Calculated properties

We ran ωB97X-D3(BJ) on the transition state of the gas-phase protolysis SiH(N(CH3)2)3 + CH3OH → Si(N(CH3)2)3(OCH3) + H2 (singlet pathway) and found that its breaking Si–H bond length is 1.79 Å, its Mayer bond order of the scissile silicon–hydrogen bond is 0.54, its breaking H–O bond length is 1.09 Å, its Mayer bond order of the scissile hydrogen–oxygen bond is 0.58, its interatomic distance R(Si-O) of the incipient bond is 1.91 Å and its MBO(Si···O) for the bond being formed is 0.58.
When an ordered monolayer of the phosphonic acid C6H7O3P (R-PO(OH)2 → RPO3* + H2, R = phenyl) on pristine Pt(111) (areal density 5 nm⁻², 2-molecule supercell) is calculated with BEEF-vdW on rev-vdW-DF2 geometries (remark: not checked against measurements), the grafting energy per molecule from the vapour onto the ungrafted surface (favourable when negative) is 0.54 eV and the WF of the uncoated surface is 5.91 eV.
When O at the Σ17 (530)[001] symmetric tilt boundary in bcc W (one impurity atom per 0.88 nm²) is calculated with r2SCAN (remark: not checked against measurements), the FS segregation energy with the solute in its most stable site on either fracture surface, interstitial site in bulk W as zero (negative = bound) is -5.85 eV.
We ran PBE0-D3(BJ)//ωB97X-D3(BJ) on the gas-phase protolysis Ru(Me-amd)2(CO)2 + N2H4 → Ru(Me-amd)(NH2NH)(CO)2 + HMe-amd (HMe-amd: N,N'-dimethylacetamidine, Me-amd: N,N'-dimethylacetamidinate) (remark: the same calculation in ωB97M-V missed its lab check on transition metals' reaction enthalpies) and found that its ΔHr(T = 298 K) is 52.6 kJ mol⁻¹.